crystal & symmetry & case & functional & remark & result \\
\hline
IrRu$_{5}$ & P-62m, #189 & (10-10)-oriented surface, 4.0 Å film & r2SCAN+SOC & - & surface energy 3.32 J/m² \\
MoY$_{3}$C$_{3}$ & Cmcm, #63 & neutral yttrium vacancy defect (site 1 of 2), 28-atom cell, from the pure elements & LDA & doubtful: it includes the strain energy of another functional's geometry & formation energy 5.12 eV \\